DFT results

According to r2SCAN+rVV10, a shorted capacitor of tetragonal (P4mm) PbZr0.5Ti0.5O3 (001) between Ni-ended NiAl(001) electrodes (17 cation planes thick, ending in (Zr,Ti)O2, ordered alloy, CsCl-type NiAl strained to fit the film, abrupt single-domain model, at the interface that the polarization points away from) (remark: not checked against measurements) has a N_contacts/A for O(film)–Ni(electrode) of 12.6 per nm², a shortest distance from a film oxygen atom to an electrode nickel atom of 1.88 angstrom, a mean contact distance between the film's oxygen and the electrode's nickel atoms of 1.88 angstrom, a N_contacts/A for Zr(film)–Ni(electrode) of 12.6 per nm², a shortest distance from a film zirconium atom to an electrode nickel atom of 2.95 angstrom and a mean contact distance between the film's zirconium and the electrode's nickel atoms of 2.95 angstrom. At the r2SCAN meta-GGA level, InGaZnO4 (R3m) containing 1.4×10²¹ cm⁻³ of Te_In defects (11.1% of In sites) (Ga and Zn ordered into separate layers, periodic C_1h impurity centers in the neutral charge state, lattice vectors from r2SCAN before doping, SOC off) (remark: not checked against measurements; another form is close in energy, and other methods may prefer it) shows a calculated mean energy of the in-gap dopant band (VBM = 0) of 0.65 eV, a calculated energy of the in-gap impurity band bottom with respect to the valence band edge of 0.37 eV, a calculated upper limit of the impurity-induced band of gap states above the valence band maximum (VBM) of 0.70 eV, an occupancy of the in-gap impurity band of 100 %, a Te contribution to the impurity band in the band gap of 24 % and a total projected weight of the in-gap impurity states on Te's neighbors of 58 %. At the DFT (PBEsol) level, a substitutional tin impurity complexed with a substitutional phosphorus impurity in Ge (experimental lattice constants, q = +1, C_3v point group) shows a mean bond length d_P–Ge from the defect P to its 3 nearest Ge atoms (64-atom host supercell, 1×1×1 k-mesh) of 2.405 angstrom. According to r2SCAN meta-GGA, a C dangling bond (backed by three Si, a C adatom on the hollow site) with added H near the interface of SiO2 on the polar faces of 4H-SiC (model 3) (0.4 Å into the amorphous SiO2 from interface 1, the Si face, (0001), of 4H-SiC against SiO2) (remark: one site in one model; a lower structure may be missing; the same calculation in HSE06 missed its lab check) has a H trapping energy relative to the H interstitial 5.0 Å into 4H-SiC (positive = bound), E_F = E_V of 4H-SiC of 3.21 eV, a binding energy (positive if bound) relative to interstitial H 5.0 Å into the 4H-SiC, Fermi level at mid-gap of 4H-SiC of 4.52 eV and a binding energy of H (positive for bound) referenced to the H interstitial 5.0 Å deep in 4H-SiC, E_F at the conduction-band minimum of 4H-SiC of 2.62 eV.